Calculated properties

CuInHfSe4 (copper indium hafnium selenide) (Imma) by DFT-r2SCAN => magnitude of e²qQ/h at the In site 155 MHz, highest ν_NQR(In) 25.8 MHz, hafnium electric field gradient (V_zz) 4.57 ×10²¹ V/m², η of the EFG at Hf 0.63, magnitude of e²qQ/h at the Hf site 372 MHz, highest ν_NQR(Hf) 76.3 MHz
Sc2MgP2 (P4/mbm) by DFT-r2SCAN => Sc 3d partial density of states at the Fermi level per eV per Sc atom 0.19, P 3p partial density of states at the Fermi level per eV per P atom 0.055
Ti4GeSi7 (I2_12_12_1) by DFT-r2SCAN => plasma frequency ω_p 4.70 eV, root-mean-square Fermi velocity 5.76 ×10⁵ m/s, λ × ρ_0 14.0 ×10⁻¹⁶ Ω m², smallest intraband plasma frequency 4.51 eV, largest principal plasma frequency 4.80 eV, ρλ product along the best axis 12.8 ×10⁻¹⁶ Ω m²
FeAu2ScO6 (iron gold scandium oxide) (C2/c) by r2SCAN+U => atomic volume 12 A^3/atom
EuAmZrVO6 (Cm) by r2SCAN+U => magnitude of the spin contribution to the europium magnetic moment in the presence of SOC 6.46 μB, magnitude of the spin contribution to the americium magnetic moment in the presence of SOC 5.57 μB, magnitude of the spin contribution to the vanadium magnetic moment in the presence of SOC 1.52 μB, total spin magnetization with SOC 14.82 μB per formula unit
intermetallic Mg5Ag6In (Immm) by DFT-r2SCAN => minimum Mg–Ag interatomic distance 2.83 Å, minimum Ag–In interatomic distance 2.92 Å
PdSe (P42/m) by DFT-r2SCAN => Pd 4d PDOS per atom integrated over occupied states 9.0, occupied Pd 4d band centre relative to E_F -2.37 eV, Se 4p PDOS per atom integrated over occupied states 4.3, occupied Se 4p band centre relative to E_F -3.36 eV
intermetallic Ti4MoCo5 (P4/mmm) by DFT-r2SCAN => L* (CIELAB colour) 76, CIELAB a* 2, CIELAB b* (+ yellow, − blue) -4, C*_ab 4
Zr2TiNiPd3As4 (Pm) by DFT-r2SCAN => minimum Ni–As interatomic distance 2.34 Å, minimum Pd–As interatomic distance 2.42 Å, minimum Ti–As interatomic distance 2.64 Å, minimum Zr–As interatomic distance 2.65 Å
RbCuMnSe2S (P2_1/m) by DFT-r2SCAN => μ_0M_s 0.25 T, spin polarization P at the Fermi energy 78 %
intermetallic Zr4In (Imma) by DFT-r2SCAN => interband ε_2 at 3 eV 15, interband ε_2 at 5 eV 7.6
Li2CuCdCl6 (lithium copper cadmium chloride) (C2/c) by r2SCAN+U => theoretical band-gap energy 1.4 eV